## Au2 Ir3 Nb1 [P-3m1]
r2SCAN results
volume: 16 Å³ per atom

## O1 P1 Sc1 Zn1 [R-3m]
HSE06 results
formation energy: -1.8 eV per atom

## tellurium hexafluoride (TeF6) [R-3], (02-21) face
r2SCAN+rVV10 results
surface energy: 0.1 J/m²

## P1 Pt1 Sc1(210) surface [Pnma]
r2SCAN results
surface energy: 1.0 J/m²